Simulation summary

Compound; Symmetry; System; Functional; Remark; Formation energy [eV per atom]; lab value
NiSn; P6/mmm; -; r²SCAN; -; -0.17; NiSn (phase not stated): formation enthalpy = -62.7 kJ/mol (298 K)
NbWTe4; Cm; two-dimensional crystal, 1-layer; LDA; doubtful: it includes the strain energy of another functional's geometry; -0.12; -